Simulation summary

[HSE06] Ta₅V (#164): E_f = 0.04 eV/atom
[SevenNet-l3i5 (machine-learned potential)] Ta₂WVC₄ (#25): lowest Γ-point phonon frequency excluding acoustic modes (imaginary reported as negative) = 98.19 1/cm
[MS0] L12 Ni₃Al, +0.8% (001) biaxial strain: cell volume per atom = 10.9 Å³/atom
[HSE06+D3(BJ)] NbTe₂ (#194): E_f = -0.55 eV/atom